DFT results

CrOF2 (space group P4/mmm) | DFT-PBEsol (remark: not the ground state) | transverse speed of sound in a polycrystal 4.783 km/s | elastic Debye temperature 678.7 K
NaLi2Ba3SbBi2 (space group Imm2) | SevenNet-l3i5 (machine-learned potential) | transverse speed of sound in a polycrystal 1.460 km/s | elastic Debye temperature 148.8 K
In2ScAlO6 (space group C2/m) | DFT-PBEsol | transverse speed of sound in a polycrystal 3.852 km/s | elastic Debye temperature 575.0 K
CaBe2Ge2-type UCo2P2 | DFT-r2SCAN | transverse speed of sound in a polycrystal 3.053 km/s | elastic Debye temperature 422.3 K
Y3IrCuNiAl3 (space group P-62c) | SevenNet-0 (machine-learned potential) | transverse speed of sound in a polycrystal 1.864 km/s | elastic Debye temperature 234.6 K
Mg3Co4Ga (space group P4/mmm) | DFT-r2SCAN (remark: doubtful: it relaxed to a cell whose proportions differ from the given one's by over 8%) | transverse speed of sound in a polycrystal 3.517 km/s | elastic Debye temperature 484.9 K
CeFe2Al3 (space group P6/mmm) | DFT-PBEsol (remark: not the ground state) | transverse speed of sound in a polycrystal 3.298 km/s | elastic Debye temperature 432.4 K
ruthenium monoboride (space group Immm) | DFT-r2SCAN | transverse speed of sound in a polycrystal 4.174 km/s | elastic Debye temperature 637.3 K
RuCoPbO6 (space group P-31c) | MACE-MPA-0 (machine-learned potential) | transverse speed of sound in a polycrystal 2.423 km/s | elastic Debye temperature 344.1 K
Ta3AgAu (space group Cm) | PET-OMAD-S (machine-learned potential) | transverse speed of sound in a polycrystal 1.938 km/s | elastic Debye temperature 251.4 K
MgSbTe2Br (space group C2/m) | DFT-r2SCAN | transverse speed of sound in a polycrystal 1.716 km/s | elastic Debye temperature 177.9 K
RuPtAl2 (space group Fmm2) | PET-MAD-S 1.6 (machine-learned potential) | transverse speed of sound in a polycrystal 3.129 km/s | elastic Debye temperature 433.5 K